| Formula | Space group | Method | Theoretical band-gap energy [eV] |
|---|---|---|---|
| ordered SbGaS0.5Se2.5 | No. 164 | PBEsol+D3(BJ) | 0.0 |
| PtNi5Si6 | No. 25 | hybrid DFT (HSE06) | 0.0 |